formula & case & functional & minimum Au–N(amine) bond distance [Å] & longest bond from Au to a ligand amine N [Å] & length of the Au–O(H) bond [Å] & Au–O distance to the aqua ligand [Å] \\
\hline
aqueous-phase [Au(C$_{2}$H$_{8}$N$_{2}$)(OH)(H$_{2}$O)]2+ & square planar, singlet, ligand bound by 2 amine N; ligand, in any protonation state: ethylenediamine & B3LYP-D4/C-PCM with no outer waters & 2.023 & 2.073 & 1.974 & 2.067 \\